Computed values

We ran r2SCAN meta-GGA on Cu3Au (#59) and found that its E_f is -0.03 eV atom⁻¹. In the lab, Cu3Au (L12, Pm-3m) shows a formation enthalpy of -26.8 kJ/mol. We ran r2SCAN meta-GGA on BaLaMg17 (R3m) and found that its E_f is -0.08 eV atom⁻¹. When SrCuInTe3 (#11) is calculated with r²SCAN+rVV10, the E_f is -0.82 eV atom⁻¹. We ran r2SCAN meta-GGA on BaMg2Pt2 (#139) and found that its E_f is -0.83 eV atom⁻¹. When AuPaBr6 (#2) is calculated with r²SCAN+rVV10, the E_f is -1.18 eV atom⁻¹. We ran r2SCAN meta-GGA on Ca2Fe3B5 (#5) and found that its E_f is -0.18 eV atom⁻¹. We ran r2SCAN meta-GGA on Mg2Zn (#180) and found that its E_f is -0.07 eV atom⁻¹. We ran r2SCAN meta-GGA on Fe3Rh (#225) and found that its E_f is -0.14 eV atom⁻¹.